{"formula": "CaZn2Sn2", "sg": "I4/mmm", "case": "(100) surface, 4.5 Å film", "xc": "WC", "remark": "doubtful: it includes the strain energy of another functional's geometry", "γ_surf [J/m^2]": 0.7}
{"formula": "YSc₂Sb₃(100) slab", "sg": "No. 139", "case": "d_slab = 6.3 Å", "xc": "PBEsol", "γ_surf [J/m^2]": 1.2}
{"formula": "LaRuAsO(100) slab", "sg": "No. 129", "case": "d_slab = 4.1 Å", "xc": "r2SCAN", "γ_surf [J/m^2]": 1.3}
{"formula": "ScZrTaO6", "sg": "P42nm", "case": "(100) surface, 9.6 Å film", "xc": "r2SCAN", "γ_surf [J/m^2]": 1.3}
{"formula": "V₃C₂(0001) slab", "sg": "No. 167", "case": "d_slab = 6.8 Å", "xc": "r2SCAN", "γ_surf [J/m^2]": 3.2}
{"formula": "TiTaCu", "sg": "P4/nmm", "case": "(100) surface, 8.0 Å film", "xc": "r2SCAN", "γ_surf [J/m^2]": 2.3}
{"formula": "Pt₂Ag₃(001) slab", "sg": "No. 139", "case": "d_slab = 10.3 Å", "xc": "HSE06", "remark": "doubtful: it includes the strain energy of another functional's geometry", "γ_surf [J/m^2]": 0.9}
{"formula": "InAsF₆(11-20) slab", "sg": "No. 148", "case": "d_slab = 11.4 Å", "xc": "HSE06", "γ_surf [J/m^2]": 0.1}